- orthorhombic W2CrReB4 in No. 25: r2SCAN density 13.63 g/cm³, energy above competing phases 51 meV/atom, cohesive energy 6.82 eV/atom, states at Fermi level 0.41 per eV per atom